Simulation summary

[r2SCAN+rVV10] rhombohedral InScTe3 in R3m: energy cost of exfoliation per unit area (ΔE_exf) = 22.8 meV/Å²